Calculated properties

Formula  Symmetry  Case  Functional  Result
Zn6S2Te3Se  P1  external pressure of 4 GPa  MACE-MPA-0+D3(BJ) (machine-learned potential)  volume 22.8 Å³/atom
AlBiO3  C2/m  -  GGA-PBEsol  bulk modulus 108 GPa